GGA-PBEsol predicts that tetragonal Zr2PN (P4/mmm) (remark: doubtful: the cell and its end members may not have kept one structure) has an energy of mixing from ZrP and ZrN in the Fm-3m structure of 385.6 meV/atom.